Task: estimate the r²SCAN+rVV10 result for the Sr2AuSb(111) surface (Fm-3m, #225).
Answer: VBM depth below vacuum 3.01 eV

Task: estimate the r2SCAN meta-GGA result for rock-salt LiI.
Answer: bulk modulus K 21 GPa
In the lab, it shows a bulk modulus of 17.26 GPa (NaCl structure, ultrasonic).

Q: What does r²SCAN+U give for ZrV3O9 (P21) (remark: the magnetic order is undecided)?
A: The highest magnetic moment on any atom is 0.72 Bohr magnetons, the saturation magnetization is 0.067 T and the magnetic energy difference ΔE = E_other − E_FM (lowest-energy other order) is 0.0 meV per magnetic atom.

Q: What does r2SCAN meta-GGA give for the Ra3In2O5F2(001) surface (I4/mmm, #139)?
A: The VBM depth below vacuum is 3.33 eV.

Task: estimate the diffusion Monte Carlo on cohesion (with LDA's fixed nodes) result for Ba2Sr2As2O (I4/mmm, #139).
Answer: E_coh (DMC) 4.05 eV atom⁻¹

Q: What does r²SCAN+U give for Fe9Ti7O24 (P1, #1) (remark: the magnetic order is undecided)?
A: The net magnetization is 0.70 μB per atom.

Task: estimate the r2SCAN meta-GGA result for ScNiSi3 (Cmmm, #65).
Answer: rigidity modulus 88 GPa and Young's modulus E 216 GPa

Q: What does r2SCAN meta-GGA give for Si3As4 (I-42m, #121)?
A: The ΔH_f is -0.05 eV atom⁻¹.